Task: estimate the HSE06-D3(BJ)//r²SCAN+rVV10 result for the reaction O-H* + (O)2GaEt* → (O)3Ga* + C2H6 (later ligand exchange; following O-H* + GaEt3 → O-GaEt2* + C2H6 and then O-H* + O-GaEt2* → (O)2GaEt* + C2H6; the grafted Ga is bonded to two O and two OH of the surface) on β-phase Ga2O3(010) surface after hydroxylation, with areal densities of 5.8 nm⁻² for terminal OH and 5.8 nm⁻² for bridging OH (1.37 nm² cell) (remark: not checked against measurements).
Answer: reaction energy (to the separated products) 0.65 eV, reaction energy (to the adsorbed products, before desorption) 0.29 eV and desorption energy of the gaseous product 0.36 eV

Task: estimate the rev-vdW-DF2 result for the loss of one H atom from adsorbed CH2C(O)CH2O to the Cu(111) surface, leaving CH2C(O)CHO* and H* (remark: not checked against measurements).
Answer: reaction energy (each species adsorbed separately) 0.40 eV

Task: estimate the HSE06-D3(BJ)//r²SCAN+rVV10 with a ωB97M-V cluster correction result for the etch step (*Ge)(*GeH)(*Si)SiH + H(g) → (*GeH)(*Si)SiH2 + *Ge• (H• breaking the Si-Ge back bond, from the Si side) on (100) surface of Si0.5Ge0.5 in the 2×1 reconstruction with one H at each end of every dimer (at a site with one Si that starts bonded to H at 1.49, Si at 2.36, Ge at 2.40 and Ge at 2.45 Å, whose 2.40 Å bond breaks, 1.22 nm² cell) (remark: not checked against measurements; one random arrangement of the alloy).
Answer: reaction energy (from the separated reactants to the product) -1.13 eV

Q: What does rev-vdW-DF2 give for the reaction Ti(N(CH3)2)2Cl2* → Ti(N(CH3)2)2Cl* + Cl* on Al-terminated γ-TiAl(110) (remark: this method puts whole depositions too far uphill)?
A: The reaction energy (each species adsorbed separately) is 0.26 eV.

Task: estimate the RPBE//rev-vdW-DF2 result for the reaction Mo(CH3C(CH2)(CH3)N)((CH3)3CN)(N(CH3)2)2* → Mo((CH3)3CN)(N(CH3)2)2* + CH3C(CH2)(CH3)N* on Si-terminated tetragonal MoSi2(112) (remark: this method puts whole depositions too far uphill; the surface itself rearranges).
Answer: reaction energy (each species adsorbed separately) -1.53 eV

Task: estimate the ωB97M-V//r²SCAN+rVV10 result for the reaction Ga(CH3)2* → GaCH3* + CH3* (decomposition of an adsorbed fragment; the group's CH3 moves to a surface Ga atom that is two bonds from its site, and its Ga atom bonds to a surface As atom that is bonded to its site) at a threefold atom at the trench's edge and the dimer atom that it bears (Ga-CH3 and As-Ga(CH3)2) on β2(2×4) GaAs (001) slab with an otherwise bare surface (2.55 nm² cell) (remark: not checked against measurements; the surface rearranged as it relaxed).
Answer: reaction energy 0.40 eV and reaction energy (to the product, at the best site found) -0.12 eV

Q: What does ωB97M-V//r²SCAN+rVV10 give for the reaction O-H* + HfCl4 → O-HfCl3* + HCl at a full inhibitor layer of aniline (bound by aniline + OH* → C6H6N* + H2O; 4.5 per nm²), less one molecule per cell, on a-Al2O3 with a surface OH coverage of 7.2 per nm² (1.11 nm² cell) (remark: not checked against measurements; one patch of a glass that a learned potential made; the slab has a lower form)?
A: The reaction energy (from the separated reactants to the separated products) is -1.07 eV.

Task: estimate the r²SCAN+rVV10 result for the reaction Si-CH3 + HCl → Si-Cl + CH4 of one molecule with one Si-CH3 bond in non-crystalline SiCN hydrogenated to 39 at.% H (cell formula Si36N22C28H54) (lowest found in a search over such bonds) (remark: this method missed its lab check on reaction energies; the glass is a bond-switching model).
Answer: reaction energy (from the free gas and the empty glass, with the by-product removed to the gas, negative if favourable) -1.34 eV

Q: What does r²SCAN+rVV10 give for the reaction ZrCp(NMe2)3 → ZrC11H23N3* (in which the surface's N-Si bond parts; ZrCp(NMe2)3 = (cyclopentadienyl)tris(dimethylamido)zirconium) on amorphous Si3N4 with 4.3×10¹⁴ cm⁻² NH2 and 4.3×10¹⁴ cm⁻² NH (1.16 nm² cell) (remark: not checked against measurements; its edge-sharing tetrahedra may be unusually reactive; one patch of a glass that a learned potential made; other bonds change too; the slab has a lower form)?
A: The reaction energy (from the separated reactants to the adsorbed products, with the surface annealed) is -1.54 eV.

Q: What does rev-vdW-DF2 give for breakdown of RhCl(PF3) already adsorbed on rhodium (211) into RhCl* and PF3* (remark: this method puts whole depositions too far uphill)?
A: The reaction energy (each species adsorbed separately) is -0.22 eV.

Task: estimate the r²SCAN+rVV10 result for the reaction O-[C5H13O2Si]* + MoO2Cl2 → O-MoOCl2(O[C5H13O2Si])* at a full inhibitor layer of trimethoxy(propyl)silane (bound by Si(nPr)(OMe)3 + H* → SiC5H13O2* + CH4O; 2.0 per nm²), less one molecule per cell, on a-TiO2 with a surface OH coverage of 4.1 per nm² (1.46 nm² cell) (remark: not checked against measurements; one patch of a glass that a learned potential made; other bonds change too).
Answer: reaction energy (from the separated reactants to the adsorbed products) -0.70 eV

Q: What does HSE06-D3(BJ)//r²SCAN+rVV10 give for the reaction [C4H9O3P]H* + HfCl4 → [C4H9O3P]HfCl3* + HCl at a full inhibitor layer of butylphosphonic acid (bound by BuPO3H2 + OH* → PC4H10O3* + H2O; 3.4 per nm²), less one molecule per cell, on a-SiO2 with a surface OH coverage of 4.1 per nm² (1.45 nm² cell) (remark: not checked against measurements; one patch of a glass that a learned potential made; the separated products may be too high; the slab has a lower form)?
A: The reaction energy (from the separated reactants to the separated products) is -1.18 eV.